Calculated properties

PBEsol+SOC predicts that RbFeMo2O8 (P-3) (remark: not the ground state) has a net magnetic moment μ of 0.42 μ_B/atom. DFT (PBEsol) predicts that Nb2WMo8 (C2/m) has a bulk modulus B of 265 GPa. PET-OMat-S (machine-learned potential) predicts that a neutral Hf interstitial in MgHfO3 (R-3) (40-atom cell, from the pure elements) has a defect formation enthalpy ΔHf of 5.91 eV. PET-OMat-S (machine-learned potential) predicts that a (010) slab of Sr2IrAuIn4 (Amm2) (film thickness 11.2 Å) has a surface energy γ of 0.74 J/m².